DFT results

[hybrid DFT (HSE06)] orthorhombic TaLaN2O(010) slab in Pbcm, film thickness 5.6 Å: electron affinity = 1.81 eV
[DFT-PBEsol] ilmenite NiTiO3 in R-3, (11-20) surface, 7.5 Å film (remark: not the ground state): largest spin moment on one atom = 1.515 μB
[DFT-PBEsol] rhombohedral ordered Hf0.5Zr3.5V3Fe3W2 in R3m: density of states within about 0.4 eV of the Fermi level = 1.181 states/eV per atom, spin polarisation near the Fermi level = -7.31 %, largest spin moment on one atom = 0.953 μB, energy of mixing from Zr4V3Fe3W2 and Hf4V3Fe3W2 in the R-3m structure = 0.689 meV/atom
[HISS] hexagonal Cu2Nb(10-10) slab in P6/mmm, film thickness 11.0 Å (remark: doubtful: it includes the strain energy of another functional's geometry): surface energy = 2.40 J/m²
[r2SCAN+D3(BJ)+SOC] ZrPdAg in P63/mmc, (11-20) surface, 7.1 Å film: calculated band gap = 0.00 eV
[DFT (LDA)] orthorhombic TiZr2N(100) slab in Immm, film thickness 9.9 Å: calculated band gap = 0.00 eV
[DFT (r2SCAN)] orthorhombic In3NAsSb in Imm2, substitutional Al impurity at the In site (site 1 of 3), 1/15 substitution: density of states within about 0.4 eV of the Fermi level = 0.170 states/eV per atom
[DFT (r2SCAN)] B8 magnesium telluride, substitutional Sn impurity at the Te site, 1/36 substitution: lattice constant a = 4.203 Å, lattice constant c = 6.902 Å, mean distance from the doped site to its 6 nearest neighbours = 3.011 Å, change in volume per atom = 0.237 %